First-principles data

compound & space group & case & theory & remark & result \\
\hline
InPS2Se2 & No. 5 & - & r2SCAN-L & - & hole effective mass (harmonic mean over directions) 0.744 mₑ \\
tetragonal Ba2MgO7Si2 & - & - & mBJ & - & hole effective mass (harmonic mean over directions) 5.804 mₑ \\
ZrOHBr & R3m & - & r2SCAN+D3(BJ) & - & hole effective mass (harmonic mean over directions) 1.854 mₑ \\
Al2SSeTe & No. 9 & - & mBEEF & - & hole effective mass (harmonic mean over directions) 0.751 mₑ; ΔH_mix relative to Al2S2Se (I41md) and Al2Te2Se (I41md) 4.647 meV per atom \\
HfS3Se3Zr2 & No. 8 & nanosheet, 2-layer stack & rev-vdW-DF2 & - & hole effective mass (harmonic mean over directions) 0.209 mₑ \\
Cl4In2RbTl & No. 10 & - & PBEsol & doubtful & hole effective mass (harmonic mean over directions) 0.381 mₑ \\
HHgI & No. 1 & - & HSE06+D3 & doubtful & hole effective mass (harmonic mean over directions) 3.168 mₑ \\
SiSb2Te4 & R-3m & - & optPBE-vdW & - & hole effective mass (harmonic mean over directions) 0.093 mₑ; Hill shear modulus 18.95 GPa; Young's modulus (Voigt–Reuss–Hill average) 46.21 GPa; second-order elastic constant C11 72.03 GPa; second-order elastic constant C12 15.39 GPa \\
AlGaRb2SSe3 & No. 1 & - & r2SCAN-L & - & hole effective mass (harmonic mean over directions) 1.537 mₑ; ΔH_mix relative to Rb2Al2Se3S (P1) and Rb2Ga2Se3S (P1) 2.040 meV per atom \\
Zn2Cd3STe4 & P1 & - & PBEsol & - & hole effective mass (harmonic mean over directions) 0.164 mₑ \\
ordered Cs0.5Li0.5I & No. 129 & - & r2SCAN+rVV10 & - & hole effective mass (harmonic mean over directions) 0.671 mₑ \\
AgCs2I6La & No. 164 & - & PBEsol+D3 & - & hole effective mass (harmonic mean over directions) 1.026 mₑ \\
H6NiSr & No. 166 & - & PBEsol & - & hole effective mass (harmonic mean over directions) 0.528 mₑ; Hill shear modulus 25.81 GPa; Young's modulus (Voigt–Reuss–Hill average) 64.01 GPa; second-order elastic constant C11 82.60 GPa; second-order elastic constant C12 19.57 GPa \\
CdSeTe3Zn3 & No. 8 & - & r2SCAN & - & hole effective mass (harmonic mean over directions) 0.239 mₑ \\
PtSe4Sn & No. 12 & nanosheet, 2-layer stack & r2SCAN+rVV10 & - & hole effective mass (harmonic mean over directions) 0.390 mₑ \\
Ga2BP3 & Cm & - & r2SCAN+SOC & - & hole effective mass (harmonic mean over directions) 0.276 mₑ \\
AgCNO & No. 11 & - & LDA & - & hole effective mass (harmonic mean over directions) 1.535 mₑ \\
BiCuO3 & No. 14 & - & r2SCAN & - & hole effective mass (harmonic mean over directions) 1.488 mₑ \\
PbO & Pnma & sheet, 1 layer & BEEF-vdW & - & hole effective mass (harmonic mean over directions) 0.595 mₑ \\
CaSb2F12 & C2 & sheet, 2 layers & rVV10 & doubtful & hole effective mass (harmonic mean over directions) 5.156 mₑ \\
Cd2Pb2Se5Sn & No. 166 & - & LAK & - & hole effective mass (harmonic mean over directions) 0.568 mₑ \\
Al2As4In3P & No. 44 & - & r2SCAN & - & hole effective mass (harmonic mean over directions) 0.174 mₑ \\
Cs2Bi2O5 & P1 & - & AM05 & doubtful & hole effective mass (harmonic mean over directions) 1.169 mₑ \\
BiGa2O8Sb & No. 65 & - & r2SCAN & - & hole effective mass (harmonic mean over directions) 1.399 mₑ \\